Simulation summary

Within LAK on r2SCAN geometries, a Zn atom (bonded to 4 O at 1.86 to 2.37 Å) in amorphous InGaZnO4 with a low mass density of 5.24 g cm⁻³ (quenched sample no. 6, free of defects) (remark: such values missed their lab check; a learned potential made the glass) is found to have a quadrupole coupling C_Q of ⁶⁷Zn of 37.2 MHz.